First-principles data

| crystal | symmetry | system | theory | remark | result |
|---|---|---|---|---|---|
| Mo$_6$PtGa intermetallic | Pm-3 | V$_{\mathrm{Ga}}^{0}$, supercell of 32 atoms | PBEsol | - | density of electronic states g(E) within roughly 0.4 eV on either side of the Fermi level 0.794 states/eV per atom |
| Zr$_5$Ga$_2$C$_3$ (zirconium gallium carbide) | C2/m | Zn$_{\mathrm{Ga}}$, sublattice concentration 1/6 | r²SCAN+D3(BJ)-ATM | - | density of electronic states g(E) within roughly 0.4 eV on either side of the Fermi level 0.334 states/eV per atom |
| SnSTe | R3m | Hf$_{\mathrm{Sn}}$ (3-fold site), sublattice concentration 1/8 | HSE06 | - | density of electronic states g(E) within roughly 0.4 eV on either side of the Fermi level 0.181 states/eV per atom |
| Ag9Al2Sn | P4/mmm | - | r²SCAN | - | density of electronic states g(E) within roughly 0.4 eV on either side of the Fermi level 0.282 states/eV per atom |
| Ba$_3$LaFe$_2$O$_9$ (barium lanthanum iron oxide) | P-3m1 | - | WC | - | density of electronic states g(E) within roughly 0.4 eV on either side of the Fermi level 0.296 states/eV per atom; near-E$_F$ spin polarization -60.00 %; largest atomic spin magnetic moment 2.045 Bohr magnetons |
| inverse Heusler Fe$_2$CoGe | - | Be$_{\mathrm{Co}}$, sublattice concentration 1/8 | r²SCAN | - | density of electronic states g(E) within roughly 0.4 eV on either side of the Fermi level 0.546 states/eV per atom; near-E$_F$ spin polarization -26.46 %; largest atomic spin magnetic moment 2.888 Bohr magnetons |
| Zr2V3Ru | P63/mmc | Ti substituting for Zr, 1 in 12 | r²SCAN | - | density of electronic states g(E) within roughly 0.4 eV on either side of the Fermi level 0.953 states/eV per atom |
| Ta$_3$W$_2$ intermetallic | I4/mmm | Re$_{\mathrm{W}}$, sublattice concentration 1/10 | r²SCAN+SOC | - | density of electronic states g(E) within roughly 0.4 eV on either side of the Fermi level 0.848 states/eV per atom |
| Sc$_2$Pt$_4$AlGe (scandium platinum aluminum germanide) | Amm2 | Ni$_{\mathrm{Pt}}$ (next to 1 Al, 2 Ge, 4 Pt and 4 Sc), sublattice concentration 1/12 | SOGGA | - | density of electronic states g(E) within roughly 0.4 eV on either side of the Fermi level 0.326 states/eV per atom |
| Nb$_2$W$_5$Mo$_5$ intermetallic | C2/m | Re$_{\mathrm{W}}$ (next to 3 Mo, 2 Nb and 3 W), 6.67% Re-doped | HISS | - | density of electronic states g(E) within roughly 0.4 eV on either side of the Fermi level 0.332 states/eV per atom |
| Si$_{11}$C | P3m1 | B$_{\mathrm{C}}$, sublattice concentration 1/4 | r²SCAN+SOC | - | density of electronic states g(E) within roughly 0.4 eV on either side of the Fermi level 0.077 states/eV per atom |
| MgV$_2$O$_4$ (magnesium vanadium oxide) | I4$_1$/amd | Bi$_{\mathrm{Mg}}$, sublattice concentration 1/4 | BEEF-vdW | not the ground state | density of electronic states g(E) within roughly 0.4 eV on either side of the Fermi level 0.502 states/eV per atom; near-E$_F$ spin polarization 94.41 %; net spin magnetic moment per cell 17 Bohr magnetons; largest atomic spin magnetic moment 2.020 Bohr magnetons |
| Sn$_2$Cd$_3$SeTe$_4$ | I4/mmm | - | PBEsol | - | density of electronic states g(E) within roughly 0.4 eV on either side of the Fermi level 0.224 states/eV per atom |
| Ba$_5$LaO$_6$ (barium lanthanum oxide) | C2/m | V$_{\mathrm{Ba}}^{0}$ (site 2 of 3), supercell of 36 atoms | PBEsol | - | density of electronic states g(E) within roughly 0.4 eV on either side of the Fermi level 0.121 states/eV per atom |
| Hf$_2$CuZn$_6$ intermetallic | P-3m1 | - | r²SCAN+SOC | - | density of electronic states g(E) within roughly 0.4 eV on either side of the Fermi level 0.571 states/eV per atom |
| Zr$_5$Te$_6$ (zirconium telluride) | P-3m1 | Lu$_{\mathrm{Zr}}$ (site 1 of 4), sublattice concentration 1/15 | r²SCAN+SOC | - | density of electronic states g(E) within roughly 0.4 eV on either side of the Fermi level 0.594 states/eV per atom |
| Zr$_3$TiWSi$_3$ (zirconium titanium tungsten silicide) | P-6c2 | Sc$_{\mathrm{Zr}}$, sublattice concentration 1/12 | r²SCAN+SOC | - | density of electronic states g(E) within roughly 0.4 eV on either side of the Fermi level 0.518 states/eV per atom |
| AgCu$_2$I$_4$ (silver copper iodide) | I-4 | Te$_{\mathrm{I}}$, sublattice concentration 1/20 | TM | - | density of electronic states g(E) within roughly 0.4 eV on either side of the Fermi level 0.768 states/eV per atom |
| L12 Ni3Fe | Pm-3m | Mo substituting for Ni, 1 in 24 | vdW-DF2 | doubtful | density of electronic states g(E) within roughly 0.4 eV on either side of the Fermi level 1.032 states/eV per atom; near-E$_F$ spin polarization -51.48 %; net spin magnetic moment per cell 33.27 Bohr magnetons; largest atomic spin magnetic moment 2.728 Bohr magnetons |
| AuSn$_3$Sb$_2$ (gold tin antimonide) | I4/mmm | V$_{\mathrm{Sb}}^{0}$, supercell of 30 atoms | PBEsol | - | density of electronic states g(E) within roughly 0.4 eV on either side of the Fermi level 0.466 states/eV per atom |
| Nb$_2$Mo$_3$Si$_{10}$ (niobium molybdenum silicide) | Fmmm | Si$_{\mathrm{Mo}}^{0}$ (site 1 of 2), supercell of 45 atoms | r²SCAN | - | density of electronic states g(E) within roughly 0.4 eV on either side of the Fermi level 0.206 states/eV per atom |
| Fe$_4$AlSi$_3$ (iron aluminum silicide) | P4/mmm | Sn$_{\mathrm{Al}}$, sublattice concentration 1/4 | PBEsol | - | density of electronic states g(E) within roughly 0.4 eV on either side of the Fermi level 0.408 states/eV per atom |
| CrRu$_2$ intermetallic | Pnma | - | rev-vdW-DF2 | - | density of electronic states g(E) within roughly 0.4 eV on either side of the Fermi level 0.904 states/eV per atom |
| LaY$_5$As$_3$P$_3$ | Cm | - | HSE06 | - | density of electronic states g(E) within roughly 0.4 eV on either side of the Fermi level 0.061 states/eV per atom |
| CrNi$_7$ intermetallic | Fm-3m | V$_{\mathrm{Ni}}^{0}$ (next to 2 Cr and 10 Ni), supercell of 32 atoms | BEEF-vdW | - | density of electronic states g(E) within roughly 0.4 eV on either side of the Fermi level 1.544 states/eV per atom; near-E$_F$ spin polarization -8.07 %; net spin magnetic moment per cell 19.58 Bohr magnetons; largest atomic spin magnetic moment 2.246 Bohr magnetons |
| La$_5$Ag$_3$ intermetallic | P4/mmm | - | PBEsol | - | density of electronic states g(E) within roughly 0.4 eV on either side of the Fermi level 1.141 states/eV per atom |
| Zr$_4$TiC$_5$ (zirconium titanium carbide) | C2/m | Sc$_{\mathrm{Zr}}$ (site 1 of 2), sublattice concentration 1/12 | PBEsol | - | density of electronic states g(E) within roughly 0.4 eV on either side of the Fermi level 0.188 states/eV per atom |
| Sc$_2$AuAg$_3$ intermetallic | P4mm | - | optB88-vdW | - | density of electronic states g(E) within roughly 0.4 eV on either side of the Fermi level 0.419 states/eV per atom |
| CaCu3S3 | R-3 | Sr substituting for Ca, 1 in 8 | r²SCAN | - | density of electronic states g(E) within roughly 0.4 eV on either side of the Fermi level 0.631 states/eV per atom |
| HfNiAl$_5$ intermetallic | P4/mmm | V$_{\mathrm{Ni}}^{0}$, supercell of 28 atoms | r²SCAN+rVV10 | - | density of electronic states g(E) within roughly 0.4 eV on either side of the Fermi level 0.347 states/eV per atom |
| Sb$_4$AsTe$_7$ | P-3m1 | P$_{\mathrm{As}}$, sublattice concentration 1/4 | r²SCAN+D3(BJ) | - | density of electronic states g(E) within roughly 0.4 eV on either side of the Fermi level 0.363 states/eV per atom |
| Sr$_2$Cu$_3$Ga$_4$Ge (strontium copper gallium germanide) | P-4m2 | - | LDA | - | density of electronic states g(E) within roughly 0.4 eV on either side of the Fermi level 0.401 states/eV per atom |